DFT results

According to the study of a defect in DD-RSH-CAM (with r²SCAN+rVV10's lattice and size correction), a rubidium dopant on a dysprosium site (RbDy) in CsDy₅S₈ (space group C2/m) (remark: 4f levels left out) has an acceptor charge transition level (CTL) of the defect above EV in DD-RSH-CAM of 1.58 eV and a depth of the deepest CTL from the closest band edge (DD-RSH-CAM functional) of 1.58 eV.